Calculated properties

| crystal | space group | functional | remark | harmonic mean of the directional hole effective masses [mₑ] |
|---|---|---|---|---|
| CSe2 | P42/mnm | r2SCAN+rVV10 | doubtful | 1.570 |